Simulation summary

| formula | space group | functional | mean spins by Hirshfeld partitioning (Cr) [μB] |
|---|---|---|---|
| Cu2CrTe4 | P-42m | r²SCAN | 2.30 |